{"formula": "alpha-cristobalite SiO₂ (101) surface carrying 4.9 × 10¹⁴ single silanols/cm²", "case": "band of the Si-O stretch of OH bonded to Si (mixed with the bend of OH bonded to Si; motion of the slab's own bonds; 6 modes per cell) at the reacting site before the step O-H* + SiMe2(NMe2)2 → O-SiMe2(NMe2)* + HNMe2, simulation cell of 1.6 nm²", "xc": "rev-vdW-DF2", "remark": "not checked against measurements", "out-of-plane IR intensity per cell [km/mol]": 400}